DFT results

TiB2 (P6/mmm), interstitial N, another low site, N next to 2 B, 1.10 Å from the nearest ideal B site by RPBE on rescaled r2SCAN geometries (remark: not checked against measurements) -> ΔE vs. r2SCAN ground-state site (N coordinated by 2 B, off-site host B), excl. ZPE 0.07 eV
Ti3SiC2 (P63/mmc), interstitial O, another low site, O next to 3 Si and 2 Ti, 1.77 Å from the nearest ideal Si site by RPBE on rescaled r2SCAN geometries (remark: not checked against measurements; the lowest interstitial has a host atom off its site, which may take a high barrier to reach) -> ΔE vs. r2SCAN ground-state site (O coordinated by 6 Ti, off-site host C), excl. ZPE 0.02 eV